First-principles data

[HSE06 hybrid DFT] CoO(OH) (Pmn2_1, #31): calculated band gap = 3.37 eV